Experimentally, TiO2 (Pbca) has a band gap of 3.2 eV (brookite, direct). We ran r2SCAN on brookite TiO2 in Pbca and found that its theoretical Eg (direct) is 2.736 eV.
When the (100) BAl₂P₂As surface in Imm2 (7.3 Å slab) is calculated with PBE, the theoretical Eg (direct) is 1.038 eV.